orthorhombic PtGeTe in Pca2$_1$ by TPSS -> calculated band gap 0.00 eV
rhombohedral Zr$_6$InC(11$\bar{2}$0) surface in R$\bar{3}$, 12.8 Å thin film by MGGAC -> calculated band gap 0.00 eV
ZnInSn in F-43m, (110) surface, 13.9 Å film by hybrid DFT (HSE06) -> calculated band gap 0.00 eV
orthorhombic Ta$_5$NbW$_6$(001) surface in Immm, 20.4 Å thin film by DFT (r2SCAN) -> calculated band gap 0.00 eV
Li6Zn5Sn in Immm by hybrid DFT (HSE06) -> calculated band gap 0.00 eV
orthorhombic Co$_4$PtNi(110) surface in Pmm2, 8.2 Å thin film by hybrid DFT (HSE06) -> calculated band gap 0.00 eV
tetragonal BaRh$_4$Sn$_6$(001) surface in I$\bar{4}$2m, 4.8 Å thin film by vdW-DF3-opt2 -> calculated band gap 0.00 eV
hexagonal VMo$_2$CrN$_4$(11$\bar{2}$0) surface in P$\bar{6}$m2, 5.5 Å thin film by hybrid DFT (HSE06) -> calculated band gap 0.00 eV
orthorhombic VRh$_2$(001) surface in Pnma, 15.3 Å thin film by hybrid DFT (HSE06) -> calculated band gap 0.00 eV
monoclinic In$_3$Al$_2$Ga$_2$P$_2$As$_5$ in Cm by hybrid DFT (HSE06) -> calculated band gap 1.45 eV
tetragonal Sr$_4$Ag(001) surface in I4/m, 8.1 Å thin film by hybrid DFT (HSE06) -> calculated band gap 0.00 eV
Ca2ScCuO6 in Fm-3m by hybrid DFT (HSE06) (remark: doubtful) -> calculated band gap 0.93 eV
CdHg2SeTe2 in Cmc21, (100) surface, 6.7 Å film by HISS+SOC -> calculated band gap 2.19 eV
trigonal TiSn$_2$S$_6$ in P$\bar{3}$1m, 2D sheet, number of layers: 1 by HSE06+D3 -> calculated band gap 1.45 eV
IrZn2Ge in P63/mmc, (0001) surface, 16.4 Å film by hybrid DFT (HSE06) -> calculated band gap 0.00 eV
ZrAg4, (001) film, about 14 Å thick ({110} on the underlying cubic axes), with Cd for the outermost Ag by HSE12+SOC -> calculated band gap 0.00 eV
YAg$_2$In, film, in (110) orientation,, ca. 10 Å thick, outermost silver exchanged for gold by HSEsol -> calculated band gap 0.00 eV
orthorhombic Mg$_3$In$_2$Ga in Cmmm by r2SCAN+SOC -> calculated band gap 0.00 eV
Sc3GeTe2 in C2/c by DFT (r2SCAN) -> calculated band gap 0.00 eV
tetragonal Mg$_2$ScZn(100) surface in I4/mmm, 9.0 Å thin film by SOGGA -> calculated band gap 0.00 eV
rhombohedral Cd$_5$STe$_4$(11$\bar{2}$0) surface in R3m, 9.0 Å thin film by DFT (LDA) -> calculated band gap 1.34 eV
rhombohedral MgLa$_2$FeSe$_3$S$_3$ in R3 by hybrid DFT (HSE06) -> calculated band gap 0.00 eV
tetragonal GaGe$_2$Sb in I$\bar{4}$2d by hybrid DFT (HSE06) (remark: doubtful) -> calculated band gap 0.30 eV
Zn2GaNO2 in Cmc21, (100) surface, 4.8 Å film by DFT (LDA) -> calculated band gap 1.60 eV